First-principles data

r2SCAN meta-GGA gives the (10-10) surface of ScNiSn in P-62m (ending in Sc over Ni) a surface energy per unit area of 1.6 J m-2.